HSE06 ΔSCF on r²SCAN geometries predicts that a Ga atom (with a share of the trapped electrons; neighbours O at 1.79, 1.91 and 2.03 Å; nearest metal Ga at 2.43 Å; 1.8 Å from the defect) at an O vacancy (charge 0; the missing O was bonded to 1 In and 2 Ga; nearest metals Ga at 1.3 Å, Ga at 1.8 Å, In at 2.4 Å, Ga at 3.3 Å and Ga at 3.6 Å) in non-crystalline In-Ga oxide of metal composition In:Ga = 1:5 (remark: not checked against measurements; a learned potential made the glass) has a core-level Ga 2p binding-energy shift (relative to its element's mean in the defect-free film) of -1.15 eV. r²SCAN ΔSCF gives substitutional Ag on the Ga site (Ag_Ga) in β-Ga2O3 (space group #12) (charge +2, on the Ga site with 6 O at 1.94 to 2.07 Å, atom: Ga with 4 O at 1.83 to 1.89 Å, 3.4 Å from the defect) (remark: such values missed their lab check, which had only other elements; less sure, as charge may have moved towards the hole) a core-level Ga 2p binding-energy shift (relative to the same site in the perfect crystal) of 0.68 eV, a core-level Ga 2p binding-energy shift (relative to the mean over Ga's sites in the perfect crystal) of 0.72 eV and a final-state (screening) part of the Ga 2p shift (relative to the same site in the perfect crystal) of -0.14 eV. HSE06 ΔSCF gives a Ga atom (bonded to 4 N at 1.92 to 1.93 Å; 1.9 Å from the defect's centre; 1.5 Å into the GaN from the interface at the N face (000-1) of GaN) at an N dangling bond (backed by three Ga) (charge 0; spin moment 1 μB; 1.0 Å into the GaN from the interface at the N face (000-1) of GaN) in a stack of Si3N4/GaN (polar faces) (remark: atoms' shifts narrowly missed their lab check; one small model of the interface; the mean of any spin-split line) a core-level Ga 2p binding-energy shift (relative to the same atom without the defect) of -0.12 eV. r²SCAN ΔSCF gives H in an interstitial position complexed with antisite Ga on the As sublattice (H_i–Ga_As) in GaAs (charge -1, atom: Ga with 1 H at 1.67 Å and 4 Ga at 2.35 to 3.00 Å, part of the defect) (remark: such values missed their lab check, which had only other elements; one k-point can split like atoms by about 0.3 eV) a core-level Ga 2p binding-energy shift (relative to the perfect crystal) of -1.42 eV, an initial-state part of the Ga 2p shift (relative to the perfect crystal) of -1.19 eV and a final-state (screening) part of the Ga 2p shift (relative to the perfect crystal) of -0.23 eV. HSE06 ΔSCF on r²SCAN geometries gives a Ga atom (with a share of the trapped electrons; neighbours O at 1.90, 1.94 and 1.96 Å; nearest metal In at 2.65 Å; 4.07 Å from the defect) at interstitial H (charge -1; as a hydroxyl; nearest metals Ga at 2.3 Å, Ga at 2.4 Å, In at 2.7 Å, In at 2.8 Å and In at 3.0 Å) in a-InGaZnO (In:Ga:Zn = 2:3:1) (remark: not checked against measurements; a learned potential made the glass; metals trap two of the electrons, and in HSE06 such forms are almost never as stable as charge +1; includes a lasting rearrangement of the glass; without the cell's charged background, about 0.2 eV higher per unit of positive charge) a core-level Ga 2p binding-energy shift (relative to its element's mean in the defect-free film) of -0.36 eV. HSE06 ΔSCF on r²SCAN geometries gives a Ga atom (neighbours O at 1.82, 1.82, 1.87 and 1.91 Å; nearest metal Ga at 2.89 Å; 2.25 Å from the defect) at interstitial H (charge +1; as a hydroxyl; nearest metals Ga at 2.2 Å, Zn at 2.4 Å, Zn at 2.6 Å, Ga at 2.9 Å and In at 2.9 Å) in amorphous In-Ga-Zn oxide (In:Ga:Zn = 2:1:3) (remark: not checked against measurements; a learned potential made the glass; without the cell's charged background, about 0.2 eV higher per unit of positive charge) a core-level Ga 2p binding-energy shift (relative to its element's mean in the defect-free film) of 0.33 eV. r²SCAN ΔSCF gives a Ga atom (neighbours O at 1.78, 1.82 and 1.88 Å; H at 1.67 Å; nearest metal Ga at 2.93 Å; 1.67 Å from the defect) at an O vacancy holding one H (charge +1; as H on metal; the missing O was bonded to 2 Ga; nearest metals Ga at 1.8 Å, Ga at 2.0 Å, Ga at 2.7 Å, In at 3.3 Å and In at 3.6 Å) in amorphous In-Ga oxide (In:Ga = 1:2) (remark: not checked against measurements; a learned potential made the glass; without the cell's charged background, about 0.2 eV higher per unit of positive charge) a core-level Ga 2p binding-energy shift (relative to its element's mean in the defect-free film) of 0.45 eV. r²SCAN ΔSCF predicts that the metal atom (of those within 4 Å) whose 1s level changes most at an O vacancy (charge +2) in a-InGaZnO (In:Ga:Zn = 3:2:1) (remark: not checked against measurements; a learned potential made the glass; without the cell's charged background, about 0.2 eV higher per unit of positive charge; some sites include a lasting rearrangement of the glass) has a core-level Ga 2p binding-energy shift (relative to its element's mean in the defect-free film, mean over 9 sites where that is Ga) of 0.33 eV, a core-level Ga 2p binding-energy shift (relative to its element's mean in the defect-free film, lowest of 9 sites where that is Ga) of -0.67 eV and a core-level Ga 2p binding-energy shift (relative to its element's mean in the defect-free film, highest of 9 sites where that is Ga) of 0.85 eV. HSE06 ΔSCF on r²SCAN geometries predicts that a N monovacancy complexed with substitutional Ga on the Al site (V_N–Ga_Al) in AlN (charge +3, atom: Ga with 3 N at 1.86 to 1.87 Å, part of the defect) (remark: such values missed their lab check, which had only other elements) has a core-level Ga 2p binding-energy shift (relative to Ga on Al's site at charge 0) of 2.38 eV. LAK ΔSCF on r²SCAN geometries predicts that a Ga atom (neighbours O at 1.83, 1.85, 1.88 and 2.00 Å; nearest metal Zn at 3.10 Å; 2.0 Å from the defect) at an O vacancy (charge +2; the missing O was bonded to 1 Ga and 3 Zn; nearest metals Ga at 2.0 Å, Zn at 2.1 Å, Zn at 2.7 Å, Zn at 2.8 Å and Ga at 3.4 Å) in amorphous In-Ga-Zn oxide (In:Ga:Zn = 1:3:6) (remark: not checked against measurements; a learned potential made the glass; without the cell's charged background, about 0.2 eV higher per unit of positive charge) has a core-level Ga 2p binding-energy shift (relative to its element's mean in the defect-free film) of 0.65 eV. HSE06 ΔSCF on r²SCAN geometries predicts that a Ga atom (neighbours O at 1.80, 1.83 and 1.86 Å; H at 1.59 Å; nearest metal Ga at 3.03 Å; 1.59 Å from the defect) at an O vacancy holding two H (charge 0; as two H on metals; the missing O was bonded to 2 Ga and 1 Zn; nearest metals Ga at 1.6 Å, Ga at 2.1 Å, Zn at 2.1 Å, Ga at 3.2 Å and In at 3.5 Å) in a-InGaZnO (In:Ga:Zn = 10:1:1) (remark: not checked against measurements; a learned potential made the glass; includes a lasting rearrangement of the glass) has a core-level Ga 2p binding-energy shift (relative to its element's mean in the defect-free film) of -0.17 eV. r²SCAN ΔSCF gives a Ga atom (with a share of the trapped electrons; neighbours O at 1.90, 1.98, 2.03 and 2.18 Å; nearest metal Ga at 2.53 Å; 1.55 Å from the defect) at an O vacancy with one H 2.6 Å away (charge -1; as H on metal; the missing O was bonded to 3 Ga; the metals nearest to the vacant site are Ga at 1.4 Å, Ga at 1.6 Å, Ga at 2.2 Å, Ga at 3.4 Å and Zn at 3.4 Å) in non-crystalline Ga-Zn oxide of metal composition Ga:Zn = 2:1 (remark: not checked against measurements; a learned potential made the glass; metals trap two of the electrons; without the cell's charged background, about 0.2 eV higher per unit of positive charge) a core-level Ga 2p binding-energy shift (relative to its element's mean in the defect-free film) of -0.43 eV. r²SCAN ΔSCF predicts that a Ga atom (neighbours O at 1.83, 1.85 and 1.86 Å; H at 1.56 Å; nearest metal Ga at 2.87 Å; 1.56 Å from the defect) at an O vacancy holding one H (charge +1; as H on metal; the missing O was bonded to 2 Ga and 1 Zn; nearest metals Ga at 1.6 Å, Zn at 2.3 Å, Ga at 2.8 Å, Ga at 2.8 Å and Ga at 3.2 Å) in non-crystalline Ga-Zn oxide of metal composition Ga:Zn = 5:1 (remark: not checked against measurements; a learned potential made the glass; without the cell's charged background, about 0.2 eV higher per unit of positive charge) has a core-level Ga 2p binding-energy shift (relative to its element's mean in the defect-free film) of -0.19 eV. PBEsol ΔSCF on HSE06 geometries gives a Ga atom (bonded to 6 O at 1.89 to 2.29 Å; 3.3 Å from the defect's centre; 0.2 Å into the amorphous InGaZn4O7 from the interface) at an O vacancy with added NH (charge +6; 1.6 Å into the amorphous InGaZn4O7 from the interface) in a stack of non-crystalline HfO2 layer over a non-crystalline InGaZn4O7 underlayer (remark: atoms' shifts narrowly missed their lab check; one small model of the interface; includes a wider rearrangement of the stack; an unsure alignment; atoms move off their sites; the passivant doesn't stay bonded at the defect) a core-level Ga 2p binding-energy shift (relative to the mean line inside the amorphous InGaZn4O7 without the defect) of 0.21 eV, an initial-state part of the Ga 2p shift (relative to the mean line inside the amorphous InGaZn4O7 without the defect) of 0.26 eV and a final-state (screening) part of the Ga 2p shift (relative to the mean line inside the amorphous InGaZn4O7 without the defect) of -0.05 eV. r²SCAN ΔSCF gives a Ga atom (neighbours O at 1.83, 1.88 and 1.89 Å; H at 1.62 Å; nearest metal Zn at 2.82 Å; 1.62 Å from the defect) at an O vacancy holding one H (charge -1; as H on metal; the missing O was bonded to 1 Ga and 3 Zn; nearest metals Ga at 1.8 Å, Zn at 2.1 Å, Zn at 2.2 Å, Zn at 2.8 Å and Zn at 3.2 Å) in non-crystalline Ga-Zn oxide of metal composition Ga:Zn = 1:2 (remark: not checked against measurements; a learned potential made the glass; metals trap two of the electrons, and in HSE06 such forms are almost never as stable as charge +1; without the cell's charged background, about 0.2 eV higher per unit of positive charge) a core-level Ga 2p binding-energy shift (relative to its element's mean in the defect-free film) of 0.20 eV. LAK ΔSCF on r²SCAN geometries predicts that a Ga atom (neighbours O at 1.82, 1.88 and 1.94 Å; H at 1.55 Å; nearest metal In at 2.75 Å; 1.55 Å from the defect) at interstitial H (charge -1; as H on metal; nearest metals Ga at 1.6 Å, In at 2.3 Å, In at 3.0 Å, Ga at 3.4 Å and In at 3.5 Å) in non-crystalline In-Ga oxide of metal composition In:Ga = 3:1 (remark: not checked against measurements; a learned potential made the glass; usually not the lowest form at this charge; includes a lasting rearrangement of the glass; without the cell's charged background, about 0.2 eV higher per unit of positive charge) has a core-level Ga 2p binding-energy shift (relative to its element's mean in the defect-free film) of -0.22 eV. LAK ΔSCF on r²SCAN geometries gives a Ga atom (neighbours O at 1.80, 1.85, 1.85 and 1.91 Å; nearest metal Zn at 2.85 Å; 2.08 Å from the defect) at an O vacancy (charge +2; the missing O was bonded to 3 Ga and 1 Zn; nearest metals Ga at 2.1 Å, Ga at 2.3 Å, Ga at 2.3 Å, Zn at 2.4 Å and Ga at 3.0 Å) in a-InGaZnO (In:Ga:Zn = 1:3:2) (remark: not checked against measurements; a learned potential made the glass; without the cell's charged background, about 0.2 eV higher per unit of positive charge) a core-level Ga 2p binding-energy shift (relative to its element's mean in the defect-free film) of 0.70 eV. HSE06 ΔSCF on r²SCAN geometries gives a Ga atom (neighbours O at 1.84, 1.92, 1.95 and 2.11 Å; H at 1.66 Å; nearest metal Ga at 2.86 Å; 1.66 Å from the defect) at interstitial H (charge -1; as H on metal; nearest metals Ga at 1.7 Å, Zn at 1.9 Å, Ga at 2.5 Å, Ga at 2.6 Å and Ga at 3.2 Å) in a-InGaZnO (In:Ga:Zn = 1:4:1) (remark: not checked against measurements; a learned potential made the glass; usually not the lowest form at this charge; without the cell's charged background, about 0.2 eV higher per unit of positive charge) a core-level Ga 2p binding-energy shift (relative to its element's mean in the defect-free film) of -0.57 eV. PBEsol ΔSCF on HSE06 geometries predicts that a Ga atom (bonded to 3 N at 1.93 to 1.97 Å; 1.9 Å from the defect's centre; 1.7 Å into the GaN from the interface at the N face (000-1) of GaN) at an N vacancy (charge +1; 0.9 Å into the GaN from the interface at the N face (000-1) of GaN) in a stack of Al2O3/GaN(0001) interface (remark: atoms' shifts narrowly missed their lab check; one small model of the interface; the glass has partly ordered) has a core-level Ga 2p binding-energy shift (relative to the same atom without the defect) of 0.40 eV, an initial-state part of the Ga 2p shift (relative to the same atom without the defect) of 0.80 eV and a final-state (screening) part of the Ga 2p shift (relative to the same atom without the defect) of -0.40 eV. r²SCAN ΔSCF predicts that a Ga atom (with a share of the trapped electrons; neighbours O at 1.89, 1.89 and 1.96 Å; nearest metal Ga at 2.66 Å; 1.53 Å from the defect) at an O vacancy (charge 0; the missing O was bonded to 3 Ga; nearest metals Ga at 1.5 Å, Ga at 1.6 Å, Ga at 2.4 Å, In at 3.4 Å and Ga at 3.4 Å) in non-crystalline In-Ga oxide of metal composition In:Ga = 1:1 (remark: not checked against measurements; a learned potential made the glass) has a core-level Ga 2p binding-energy shift (relative to its element's mean in the defect-free film) of -0.40 eV. HSE06 ΔSCF on r²SCAN geometries gives a Ga atom (neighbours O at 1.79, 1.85, 1.86 and 1.94 Å; nearest metal Zn at 3.01 Å) in non-crystalline Ga-Zn oxide of metal composition Ga:Zn = 1:1 (quenched sample no. 6, free of defects) (remark: not checked against measurements; a learned potential made the glass) a core-level Ga 2p binding-energy shift (relative to its element's mean in the defect-free film) of -0.06 eV.